DFT results

bismuthinite (Bi<sub>2</sub>S<sub>3</sub>), +1.2% equibiaxial strain in (001) / r²SCAN+D3(BJ) / energy relative to the unstrained cell: 1.516 meV/atom / mean in-plane stress, positive in tension: 0.833 GPa
YLuAl2O6 (I-42m) / HSE06@PBE / theoretical smallest direct gap: 5.693 eV